Computed values

Compound; Symmetry; Theory; Total magnetic moment per atom [μB per atom]
CrMoO4F; P4/nmm; r²SCAN+U; 0.00
Tl3PuF7; Cm, no. 8; r2SCAN meta-GGA; 0.36
RbCu2MoBr8; P-1, no. 2; r²SCAN+U+rVV10; 0.00
Rb2YPuTe4; P2/m, no. 10; r²SCAN+rVV10; 0.00
CuIn2S4; I-4, no. 82; r2SCAN meta-GGA; 0.12
V5Pt4Ga; P4/mmm; r2SCAN meta-GGA; 0.00
ScMnPt2; Pmmm, no. 47; r2SCAN meta-GGA; 0.00
CsCu(SO4)2; C2/m, no. 12; r2SCAN meta-GGA; 0.00
Rb4IrO4; I4/m, no. 87; r2SCAN meta-GGA; 0.00
Cs2RbPtO2; Pnnm, no. 58; r²SCAN+rVV10; 0.00
Zr2CrZn; P4/mmm, no. 123; r2SCAN meta-GGA; 0.43
BiNiSc2O6; R3, no. 146; r²SCAN+U; 0.00